Task: estimate the DFT-r2SCAN result for H_i defect in amorphous In-Si oxide, cation ratio In:Si = 5:1 (electron chemical potential at the CBM, ½H₂ as the reservoir) (remark: a learned potential made the glass; not checked against measurements).
Answer: standard deviation among samples of the formation energy at the energetically most favorable site, charge +1 0.10 eV and inter-sample SD of ΔEf at the energetically preferred site in the -1 charge state (only the hydride included in the -1 state) 0.29 eV